According to the study of doping limits (r2SCAN+rVV10, against HSE06's band edges), rhombohedral Ca1 Se1 Sr1 Te1 in R3m has a p-type Fermi-level pinning energy above the valence-band maximum of -0.56 eV, an n-type dopability limit below the conduction-band minimum (CBM) of -1.11 eV and a larger of the n-type and p-type doping limits of -0.56 eV.